First-principles data

At the r2SCAN meta-GGA level, the (01-12) surface of KBa3Pt8 (space group R3m) shows a surface formation energy of 0.94 J/m2. According to DD-r²SCANH with spin-orbit coupling, tetragonal WCaO4 (space group I41/a) has a calculated electronic band gap of 6.95 eV. According to r²SCAN+rVV10, Pd2Te (space group Pnma) has a cell volume per atom of 18.7 Å3/atom. At the r2SCAN meta-GGA level, trigonal VTi3C2Sb2 (space group P3m1) shows an elastic shear modulus of 78 GPa and a Young's modulus of 200 GPa. At the r2SCAN meta-GGA level, the hexagonal Zr2Hf (30-31) surface (space group P6/mmm) shows a surface formation energy of 2.06 J/m2. At the r²SCAN+rVV10 level, monoclinic HgTl2Br8 (space group C2/m) shows an elastic shear modulus of 6 GPa and a Young's modulus of 17 GPa. According to r2SCAN meta-GGA, Y3Ir3Al (space group Cmcm) has a density ρ of 10.01 g/cm³, an energy above the convex hull of competing phases of 4 meV per atom, an E_coh of 6.29 eV atom⁻¹ and an electronic DOS g(E_F) of 0.53 per eV per atom. According to r²SCAN+rVV10, Nb2S (space group P4/nmm) has a cell volume per atom of 17.2 Å3/atom. According to HSE06 hybrid DFT, monoclinic MgTeO4 (space group P21/c) has a calculated electronic band gap of 3.44 eV. At the r2SCAN meta-GGA level, monoclinic AlZnSr (space group C2/m) shows a magnetic moment of 0.00 μ_B/atom. At the r2SCAN meta-GGA level, the rhombohedral MoSc3O6 (11-20) surface (space group R-3) shows a surface formation energy of 1.51 J/m2. At the r2SCAN meta-GGA level, orthorhombic PtMg2Ba (space group Cmcm) shows an elastic shear modulus of 21 GPa and a Young's modulus of 53 GPa. At the the study of a defect (r²SCAN+rVV10, against HSE06's band edges) level, a Pb-for-Te substitution in trigonal GeAs4Te7 (space group P-3m1) shows an E_form (mid-gap Fermi level, growth conditions favoring the defect) of 0.92 eV. At the DD-r²SCANH level, calcite CaCO3 (space group R-3c) shows a DD-r²SCANH direct–fundamental gap difference E_g,dir − E_g of 0.33 eV. According to r2SCAN meta-GGA, fluorite-type Al2Pt (space group Fm-3m) has a formation energy of the most stable exchange antisite pair of 3.32 eV. At the r2SCAN meta-GGA level, the cubic perovskite PaKO3 (100) surface shows an ionisation energy of 4.49 eV. At the G0W0 from r²SCAN level, trigonal Pt2TlSe3 (space group P-3m1) shows a calculated G0W0 band gap of 0.65 eV. At the r²SCANh level, monoclinic Ba16AsP7O24N8 (space group Cm) shows a calculated electronic band gap of 4.81 eV. At the r2SCAN meta-GGA level, YMn2GeC (space group Cmcm) shows a magnetic moment of 0.00 μ_B/atom. According to r2SCAN meta-GGA, tetragonal ZnRh5Zr2B2 (space group P4/mbm) has a relative area of the {001} form in the equilibrium morphology of 0.2 %. At the HSE06 hybrid DFT level, orthorhombic InZnAsSe (space group Pmn21) shows a calculated E_g (direct) of 1.03 eV and a calculated band gap including spin-orbit coupling of 0.98 eV. According to r2SCAN meta-GGA, the hexagonal Al3Zr5C (11-22) surface (space group P63/mcm) has a vacuum work function of 3.62 eV. According to r2SCAN meta-GGA, KPrMo2O8 (space group I-4) has an elastic shear modulus of 36 GPa and a Young's modulus of 93 GPa. According to r2SCAN meta-GGA, a neutral vacant N site in orthorhombic FeLi3N2 (space group Ibam) (nitrogen chemical potential at its upper limit) has an energy of formation of 3.01 eV. According to HSE06 hybrid DFT, monoclinic GaInAg2Te2Se2 (space group C2) has a calculated electronic band gap of 1.14 eV. According to r²SCAN+U+rVV10, monoclinic V7Ba8O22 (space group C2/m) has a formation enthalpy of -2.97 eV atom⁻¹. At the r2SCAN meta-GGA level, the (112) surface of Hg2CdSeS2 (space group Cm) shows a surface formation energy of 0.29 J/m2. According to r2SCAN meta-GGA, the orthorhombic SnTi2Zr (001) surface (space group Cmcm) has a vacuum work function of 4.07 eV. According to r2SCAN meta-GGA, tetragonal MgGeAs2 (space group I-42d) has a density ρ of 4.16 g/cm³, an energy above the convex hull of competing phases of 8 meV per atom and an E_coh of 3.19 eV atom⁻¹. At the r2SCAN meta-GGA level, the monoclinic HgCu2GeTe3S (100) surface (space group Cm) shows a surface formation energy of 0.35 J/m2. According to r2SCAN meta-GGA, La2Ni9Al (space group Cmmm) has a magnetic moment of 0.13 μ_B/atom. At the r2SCAN meta-GGA level, the tetragonal Ni4NdCaP4 (103) surface (space group P4/mmm) shows a ΔE_H* (r2SCAN) of 0.03 eV, a ΔE_S* (r2SCAN) of -1.427 eV and a r²SCAN adsorption energy difference ΔE_H* − ΔE_S* of 1.46 eV.